Computed values

Formula & Symmetry & System & Functional & Remark & Result \\
\hline
orthorhombic Ti$_{6}$CrSb$_{2}$ & Amm2 & at 12 GPa & r²SCAN & doubtful: the average over energy may be far from the value at the Fermi level itself, and can even change the other way & N(E) within ~0.2 eV of E$_{F}$ 0.978 states/eV per atom \\
Cu4Al3 & Immm & - & AM05 & - & N(E) within ~0.2 eV of E$_{F}$ 0.175 states/eV per atom \\
rhombohedral BaIrRh$_{2}$In$_{4}$ & R$\bar{3}$m & +4.5% biaxial strain in the (11-20) plane, other dimensions held & GGA-PBEsol & - & N(E) within ~0.2 eV of E$_{F}$ 0.588 states/eV per atom; strain energy E$_{s}$ 41.27 meV/atom; direction-averaged in-plane stress σ$_{ip}$ (positive for tension) 5.840 GPa \\
Ta8In & I4/mmm & - & OFR2 & - & N(E) within ~0.2 eV of E$_{F}$ 0.969 states/eV per atom \\
trigonal ZnSbP & P3m1 & - & GGA-PBEsol & - & N(E) within ~0.2 eV of E$_{F}$ 0.355 states/eV per atom; average Fermi velocity 9.091 10⁵ m/s \\
tetragonal LaCoAl$_{6}$ & P4/mmm & on the lattice of LaCoGa6 & HSE03 & - & N(E) within ~0.2 eV of E$_{F}$ 0.342 states/eV per atom; Voigt–Reuss–Hill shear modulus 58.87 GPa; Young's modulus (Voigt–Reuss–Hill average) 147.6 GPa; stiffness matrix element C11 178.5 GPa; stiffness matrix element C12 44.98 GPa; stiffness matrix element C13 64.14 GPa \\
tetragonal MnCdAl$_{2}$ & I4/mmm & - & DFT-LDA & not the ground state & N(E) within ~0.2 eV of E$_{F}$ 0.331 states/eV per atom; average Fermi velocity 2.883 10⁵ m/s; spin polarization ratio near the Fermi energy 46.48 %; Voigt–Reuss–Hill shear modulus 65.25 GPa; Young's modulus (Voigt–Reuss–Hill average) 167.6 GPa; stiffness matrix element C11 193.2 GPa \\
rhombohedral HfV$_{2}$CrC$_{4}$ & R3m & - & r²SCAN & - & N(E) within ~0.2 eV of E$_{F}$ 0.371 states/eV per atom; spin polarization ratio near the Fermi energy 4.50 %; max. atomic spin moment m$_{s}$ 2.251 μ_B \\
tetragonal TaMo$_{8}$ & I4/mmm & at 6 GPa & GGA-PBEsol & doubtful: the k-mesh, or the interpolation on it, may be too coarse & N(E) within ~0.2 eV of E$_{F}$ 0.548 states/eV per atom \\
tetragonal ZrNi$_{2}$Si$_{2}$ & I4/mmm & +2% biaxial strain in the (100) plane, other dimensions held & HSE12 & - & N(E) within ~0.2 eV of E$_{F}$ 0.328 states/eV per atom; strain energy E$_{s}$ 14.23 meV/atom; direction-averaged in-plane stress σ$_{ip}$ (positive for tension) 8.033 GPa \\
tetragonal Co$_{4}$Rh & I4/m & at 4 GPa & r²SCAN & - & N(E) within ~0.2 eV of E$_{F}$ 0.805 states/eV per atom; spin polarization ratio near the Fermi energy -65.46 %; max. atomic spin moment m$_{s}$ 1.962 μ_B \\
rhombohedral Ti$_{2}$GaC & R3m & - & HISS+SOC & - & N(E) within ~0.2 eV of E$_{F}$ 0.213 states/eV per atom; average Fermi velocity 6.257 10⁵ m/s \\
orthorhombic MnV$_{2}$B$_{4}$ & Immm & - & GGA-PBEsol & - & N(E) within ~0.2 eV of E$_{F}$ 0.400 states/eV per atom; spin polarization ratio near the Fermi energy 1.28 %; max. atomic spin moment m$_{s}$ 1.498 μ_B; MAE (positive for easy axis) 0.009 meV/atom; volumetric magnetocrystalline anisotropy K$_{mc}$ (positive for easy axis, negative for easy plane) 0.183 MJ/m³; orbital moment m$_{orb}$ of the most strongly magnetic element -0.014 μ_B \\
orthorhombic Nb$_{2}$TiN$_{3}$ & Immm & +3% biaxial strain in the (100) plane & r2SCAN+D3(BJ) & - & N(E) within ~0.2 eV of E$_{F}$ 0.422 states/eV per atom; strain energy E$_{s}$ 31.51 meV/atom; direction-averaged in-plane stress σ$_{ip}$ (positive for tension) 15.88 GPa \\
tetragonal MoPt$_{5}$Cu$_{4}$ & P4/mmm & +1% biaxial strain in the (001) plane & DFT-LDA & - & N(E) within ~0.2 eV of E$_{F}$ 0.792 states/eV per atom \\
hexagonal LaPt & P6$_{3}$/mmc & - & rev-vdW-DF2 & - & N(E) within ~0.2 eV of E$_{F}$ 0.546 states/eV per atom; average Fermi velocity 5.664 10⁵ m/s \\
hexagonal SrAu$_{5}$ & P6/mmm & - & DFT-LDA & doubtful & N(E) within ~0.2 eV of E$_{F}$ 0.395 states/eV per atom \\
monoclinic Sr$_{2}$RhZn & P2$_{1}$/m & - & TM & - & N(E) within ~0.2 eV of E$_{F}$ 0.477 states/eV per atom \\
NbPtS2Te2 & P2/m & - & LDA (VWN) & - & N(E) within ~0.2 eV of E$_{F}$ 0.559 states/eV per atom \\
tetragonal Fr$_{2}$PdF$_{5}$ & P4/mmm & - & r²SCAN & - & N(E) within ~0.2 eV of E$_{F}$ 0.073 states/eV per atom \\
Pb2NbTaO6 & P4/mmm & at 4 GPa & r²SCAN & - & N(E) within ~0.2 eV of E$_{F}$ 0.407 states/eV per atom \\
hexagonal SrCd$_{3}$Ga$_{2}$ & P6/mmm & on the lattice of SrAg3Ga2 & MS2 & - & N(E) within ~0.2 eV of E$_{F}$ 0.280 states/eV per atom \\
Ti4InN2S & P-6m2 & +2.4% biaxial strain in the (11-20) plane & HSE & - & N(E) within ~0.2 eV of E$_{F}$ 0.411 states/eV per atom; strain energy E$_{s}$ 16.80 meV/atom; direction-averaged in-plane stress σ$_{ip}$ (positive for tension) 8.130 GPa \\
LuB2C2 & P4/mbm & - & GGA-PBEsol & - & N(E) within ~0.2 eV of E$_{F}$ 0.149 states/eV per atom \\
AuCu2GeTe4 & I-42m & +3% biaxial strain in the (001) plane, other dimensions held & HSE & - & N(E) within ~0.2 eV of E$_{F}$ 0.460 states/eV per atom \\
monoclinic CuRu$_{4}$Ni$_{3}$ & P2/m & - & r²SCAN & doubtful: the average over energy may be far from the value at the Fermi level itself, and can even change the other way & N(E) within ~0.2 eV of E$_{F}$ 1.238 states/eV per atom \\
tetragonal RuPdSi & P4/nmm & on the lattice of CoPdSi & HSE & - & N(E) within ~0.2 eV of E$_{F}$ 0.538 states/eV per atom \\
ReCo2Si & Fm-3m & on the lattice of MnCo2Si & GGA-PBEsol & - & N(E) within ~0.2 eV of E$_{F}$ 1.571 states/eV per atom; average Fermi velocity 2.025 10⁵ m/s; spin polarization ratio near the Fermi energy -29.17 %; max. atomic spin moment m$_{s}$ 0.375 μ_B \\
VMn2Al5 & I4/mmm & - & v2-sregTM & - & N(E) within ~0.2 eV of E$_{F}$ 0.390 states/eV per atom; spin polarization ratio near the Fermi energy -36.41 %; max. atomic spin moment m$_{s}$ 2.209 μ_B \\
AlB2-type tantalum diboride & P6/mmm & +1.2% uniaxial strain along [11-20] & DFT-LDA & - & N(E) within ~0.2 eV of E$_{F}$ 0.330 states/eV per atom; average Fermi velocity 8.725 10⁵ m/s \\
orthorhombic Sc$_{2}$TiGe & Cmcm & - & r²SCAN & - & N(E) within ~0.2 eV of E$_{F}$ 0.460 states/eV per atom; spin polarization ratio near the Fermi energy 18.95 %; Voigt–Reuss–Hill shear modulus 47.38 GPa; Young's modulus (Voigt–Reuss–Hill average) 119.8 GPa; max. atomic spin moment m$_{s}$ 1.879 μ_B; Poisson's ratio (Hill) 0.264 \\
1T-niobium diselenide & - & -1.2% uniaxial strain along [1-100] & DFT-LDA & - & N(E) within ~0.2 eV of E$_{F}$ 0.595 states/eV per atom; average Fermi velocity 4.595 10⁵ m/s \\